Calculated properties

[GFN1-xTB (tight binding)] Ge5Si9 (R3m, No. 160), +1% biaxial strain in the (10-10) plane, other dimensions held (remark: doubtful: the gap is so narrow that the bands may be inverted): harmonic mean of the directional hole effective masses = 0.264 m_e
[GGA-PBE] CrB2C2 (Pnnm): max. atomic spin moment ms = 1.220 μB
[Stillinger-Weber (force field)] ZnCdSSe (P3m1, No. 156), +1% biaxial strain in the (0001) plane: V/N = 24.2 Å^3/atom
[LAK] NbLuO4 (Cmmm, No. 65) (remark: doubtful: it includes the strain energy of another functional's geometry): formation enthalpy = -3.30 eV atom⁻¹